Computed values

With PBE0-D3(BJ), we obtain for gaseous Se(iBu)Cl a dipole moment of 2.36 D, a HOMO energy of -6.47 eV, a calculated HOMO-LUMO gap of 4.58 eV, a zero-point energy of 324.5 kJ/mol, a standard entropy at 298 K of 388 J/(mol K) and a harmonic wavenumber of the strongest infrared band of 3038 cm-1.

Calculations on gaseous Lu(OiPr)3 with PBE0-D3(BJ) yield a dipole moment of 0.37 D, a HOMO energy of -7.02 eV, a calculated HOMO-LUMO gap of 5.51 eV, a zero-point energy of 766.5 kJ/mol, a standard entropy at 298 K of 637 J/(mol K) and a harmonic wavenumber of the strongest infrared band of 1213 cm-1.

Calculations on gaseous BCl(NEt2) (name: chloro(diethylamido)boron) with ωB97M-V without VV10//ωB97X-D3(BJ) yield a dipole moment of 3.01 D.

With PBE0-D3(BJ), we obtain for gaseous Si(iBu)F3 a dipole moment of 2.70 D, a HOMO energy of -9.27 eV, a calculated HOMO-LUMO gap of 8.94 eV, a zero-point energy of 346.0 kJ/mol, a standard entropy at 298 K of 410 J/(mol K) and a harmonic wavenumber of the strongest infrared band of 956 cm-1.

With ωB97M-V without VV10//ωB97X-D3(BJ), we obtain for gaseous CuFCl (name: chlorofluorocopper) a dipole moment of 0.13 D.

With PBE0-D3(BJ), we obtain for gaseous [Sn(OH)2]2 a dipole moment of 1.14 D, a HOMO energy of -6.61 eV, a calculated HOMO-LUMO gap of 5.44 eV, a zero-point energy of 143.9 kJ/mol, a standard entropy at 298 K of 420 J/(mol K) and a harmonic wavenumber of the strongest infrared band of 599 cm-1.

Calculations on an isolated pair of neutral Sc and Fe atoms (lowest electronic state found, positive if the Fe end is positive) with scalar-relativistic r²SCAN yield a dipole moment (0.2 Å apart) of 1.54 D, a dipole moment (0.25 Å apart) of -2.73 D, a dipole moment (0.3 Å apart) of -2.88 D, a dipole moment (0.35 Å apart) of -3.00 D, a dipole moment (0.4 Å apart) of 0.87 D and a dipole moment (0.45 Å apart) of 1.33 D.

Calculations on gaseous HfCl4(CO) (name: carbonyltetrachlorohafnium) with ωB97M-V without VV10//ωB97X-D3(BJ) yield a dipole moment of 2.43 D.